DFT results

DFT (r2SCAN) predicts that Mn₃IrCu₂Al₃ (P6̄2m) (at 12 GPa) has a volume of 13.0 Å³ per atom. PET-OMat-S (machine-learned potential) gives V₅RhSi₂ (P4̄m2) a bulk modulus of 192 GPa.